compound & symmetry & system & method & remark & result \\
\hline
gallium interstitial near the heterointerface of an amorphous HfO₂ film on amorphous In₃GaZn₂O₈ & - & 7.0 Å into the amorphous In3GaZn2O8 from interface 2, bonded to 4 O at charge +3, Fermi level at the VBM of amorphous In3GaZn2O8, against α-Ga & hybrid DFT (HSE06) & one site in one model; a hybrid's energy for a metal is a doubtful reference; not checked against measurements & ΔE_f, charge state +3 -7.36 eV \\
interstitial O near the interface of monoclinic HfO2(001) on amorphous SiO2 & - & 2.3 Å into the monoclinic HfO2 from interface 2, bonded to 3 Hf at charge 0, bonded to 3 Hf at charge -2, Fermi level at the VBM of monoclinic HfO2, against O2 molecules & DFT (r2SCAN) & one site in one model; the defect moves or rebonds away from this site; not checked against measurements & ΔE_f, charge state 0 0.84 eV; ΔE_f, charge state -1 2.17 eV \\
Ge on Si's site near the interface of SiO2 on Si0.5Ge0.5(001) strained to Si & - & 2.2 Å into the amorphous SiO2 from interface 1, at a site bonded to 4 O, Fermi level at the VBM of Si0.5Ge0.5, against Ge and Si & hybrid DFT (HSE06) & one site in one model; not checked against measurements & ΔE_f, charge state 0 3.70 eV \\
Ti(N(CH3)2)3Cp adsorbed on Si-terminated C54-TiSi2(111) precovered with 8.8 Si per nm² & - & lateral cell area: 1.82 nm² & rev-vdW-DF2 & this method missed its lab check on clean surfaces; the search may have missed a lower arrangement of the layer & formation energy E_f with respect to Ti(N(CH₃)₂)3Cp(g) -1.48 eV; adsorption energy relative to that on the clean surface (positive = destabilized) -0.24 eV \\
SiHI2 adsorbed on Ni-terminated δ-Ni2Si(100) (axes b < a < c) precovered with 22.9 Ni per nm² & - & lateral cell area: 1.05 nm² & RPBE//rev-vdW-DF2 & the same calculation in rev-vdW-DF2 missed its lab check on clean surfaces; an adsorbed state may be short-lived & E_form (ref. HI(g), SiH₄(g), H₂(g)) -3.00 eV \\
C_i near the SiO₂/4H-SiC(112̄0) interface & - & 4.6 Å into the amorphous SiO2 from interface 2, bonded to 1 O + 1 Si at charge +2, bonded to 1 O + 2 Si at charge -2, Fermi level at the VBM of 4H-SiC, against graphite & HISS & one site in one model; not converged with the cell's size; not checked against measurements & ΔE_f, charge state -1 7.59 eV; ΔE_f, charge state -2 11.79 eV \\
Mo on Al's site near the interface of amorphous Al2O3 on monolayer MoS2 & - & 2.0 Å into the amorphous Al2O3 from interface 1, at a site bonded to 4 O, Fermi level at the VBM of monolayer MoS2, against bcc Mo and fcc Al & r2SCAN+rVV10 & one site in one model; not converged with the cell's size; not checked against measurements & ΔE_f, charge state +1 2.59 eV \\
AlH(CH₃) adsorbate on the IrAl(110) slab with mixed Al–Ir termination and a pre-existing adlayer of 7.8 CH₃ units per nm² & - & lateral cell area: 1.02 nm² & rev-vdW-DF2 & this method missed its lab check on clean surfaces; the surface itself rearranges; the layer rearranges into a higher form than its reference, and a lower one may exist & formation energy from bulk Al and gaseous CH₄ 0.11 eV \\
Al(N(CH₃)₂)3F/Al-terminated D0₂₃-ZrAl₃(110) & - & - & rev-vdW-DF2 & this method missed its lab check & reaction energy of formation from solid aluminum and the gases CH₄, NH₃, HF and H₂ 0.39 eV \\
substitutional F at the O site in a-InGaZnO with In:Ga:Zn = 2:1:1 & - & in place of O that was bonded to Ga at 1.86 and 1.88 Å, Zn at 2.10 Å and In at 2.14 Å, Fermi energy at the conduction band edge, with respect to ½F₂ and ½O₂ & HISS & a learned potential made the glass; not checked against measurements; one site in one model; includes a lasting rearrangement of the glass & ΔE_f (charge +1) 0.16 eV \\
CH₂CHCH adsorbed on the (101̄1) facet of Ni₂Al₃ with Al as the terminating layer & - & - & rev-vdW-DF2 & this method missed its lab check & formation energy relative to CH₄(g) and H₂(g) 2.18 eV \\
near-interfacial V_O center in the SiO₂ (amorphous)/β-Ga₂O₃(010) stack & - & 3.1 Å into the amorphous SiO2 from interface 1, at a site bonded to 2 Si, Fermi level at the VBM of β-Ga2O3, against O2 molecules & hybrid DFT (HSE06) & one site in one model; a nearby site is lower; a lower state of another sort isn't counted; not checked against measurements & ΔE_f, charge state +2 0.82 eV; ΔE_f, charge state +1 3.92 eV \\
O-site F in amorphous Ga-Zn mixed oxide ([Ga]:[Zn] = 5:1) & - & O site, d(Ga–O) = 1.85, 1.86, 1.96 Å in the defect-free cell, E_F = E_CBM, chemical potentials from ½F₂ and ½O₂ & HSE06 (relaxed in HSE06) & a learned potential made the glass; not checked against measurements; one site in one model; may include the glass's own relaxation; includes a lasting rearrangement of the glass & ΔE_f (charge +1) -0.11 eV \\
Al₃Nb & I4/mmm, no. 139 & neutral point defect v_Al & optB86b-vdW on r2SCAN geometries & not checked against measurements & formation energy relative to bulk Al 2.18 eV \\
SiH on the Si-terminated (110) surface of Mo₃Si precovered with 5.9 O/nm² & - & lateral cell area: 1.35 nm² & rev-vdW-DF2 & this method missed its lab check on clean surfaces & formation energy relative to SiH₄(g) and H₂(g) -0.52 eV \\
substitutional Cl at the O site in a-InGaZnO with In:Ga:Zn = 3:2:1 & - & in place of O that had bonds to Ga (1.89 Å), Zn (1.94 Å) and In (2.18 and 2.49 Å), n-type limit (E_F at CBM), ½Cl₂ and ½O₂ reservoirs & HISS & a learned potential made the glass; not checked against measurements; one site in one model; includes a lasting rearrangement of the glass & ΔE_f (charge +1) 2.45 eV \\